HSE12 predicts that Pb₃CdS₄ [No. 160] (at 0.5 GPa) has a calculated min. direct gap of 2.229 eV.
HSE06 predicts that Cd₅La [No. 191] has a K_0 of 57 GPa.
HSE06 gives GeSi5C2 [Pmm2] (+1.2% uniaxial strain along [100]) an average volume per atom of 14.9 Å^3/atom.
r²SCAN gives Al₂InYN₄ [No. 82] (+4.5% biaxial strain in the (001) plane, other dimensions held) an average nearest-neighbor distance of 2.041 Å, a shortest bond length from Y to its first coordination sphere of 2.313 Å and a longest Y–neighbour distance in the first coordination sphere of 2.313 Å.
PBEsol predicts that CuCeSeTe [No. 166] has an average volume per atom of 24.8 Å^3/atom.
r2SCAN+D3(BJ) gives Ca₄AsSbO [No. 107] (+1.6% biaxial strain in the (100) plane) an average volume per atom of 24.4 Å^3/atom.
r²SCAN gives Na2SiTeO6 [R3] an average volume per atom of 11.4 Å^3/atom.
r2SCAN+rVV10 predicts that Sr₂Li₃NaSe₄ [No. 8] has a harmonic average of the effective mass of holes over crystal directions of 0.612 mₑ and an excess enthalpy over a mechanical mixture of P3̄m1 Li₂SrSe₂ and P3̄m1 Na₂SrSe₂ of 18.19 meV per atom.